First-principles data

With optB88-vdW, we obtain for NaCl (-1.5% biaxial strain in the (001) plane) a strain energy per atom of 2.960 meV atom⁻¹ and a direction-averaged in-plane stress σ$_{ip}$ (positive for tension) of -1.163 GPa. With PET-MAD-S 1.6 (machine-learned potential), we obtain for NaTl-type LiZn (+3.6% shear strain between [001] and [110]) a strain energy per atom of 2.425 meV atom⁻¹ and a shear stress τ of 1.505 GPa. With CHGNet 0.3.0 (machine-learned potential), we obtain for AuIn$_2$ [Fm$\bar{3}$m] (-3% biaxial strain in the (001) plane) a strain energy per atom of 2.648 meV atom⁻¹ and a direction-averaged in-plane stress σ$_{ip}$ (positive for tension) of -0.485 GPa. Calculations on ordered Mg$_{0.5}$Zn$_{0.5}$Te [P$\bar{4}$m2] (+1% biaxial strain in the (001) plane, other dimensions held) with PET-OMAD-S (machine-learned potential) yield a strain energy per atom of 1.616 meV atom⁻¹ and a direction-averaged in-plane stress σ$_{ip}$ (positive for tension) of 0.825 GPa. Calculations on wurtzite BP (-1.2% biaxial strain in the (11-20) plane) with WC yield a strain energy per atom of 5.328 meV atom⁻¹ and a direction-averaged in-plane stress σ$_{ip}$ (positive for tension) of -5.732 GPa. Calculations on vacancy-ordered double perovskite Cs$_2$TiCl$_6$ (+1.6% biaxial strain in the (001) plane, other dimensions held) with PET-OMAD-S (machine-learned potential) yield a strain energy per atom of 1.256 meV atom⁻¹ and a direction-averaged in-plane stress σ$_{ip}$ (positive for tension) of 0.404 GPa. Calculations on Au (-1.5% biaxial strain in the (110) plane) with MACE-MPA-0 (machine-learned potential) yield a strain energy per atom of 2.642 meV atom⁻¹ and a direction-averaged in-plane stress σ$_{ip}$ (positive for tension) of -1.478 GPa. With GGA-PBE, we obtain for antifluorite Li$_2$Se (+1% uniaxial strain along [111]) a strain energy per atom of 0.301 meV atom⁻¹ and an applied uniaxial stress (σ > 0 for tension) of 0.644 GPa.